rev-vdW-DF2 run on CHOH adsorbed on Rh(111) precovered with 2.5 Me-amd per nm², 1.57 nm² cell, Me-amd: N,N'-dimethylacetamidinate finished: shortest C-Rh distance (adsorbate C, surface Rh) = 2.04 Å, length of the C–H bond in the adsorbed state = 1.11 Å, length of the C–O bond in the adsorbed state = 1.38 Å, length of the O–H bond in the adsorbed state = 0.99 Å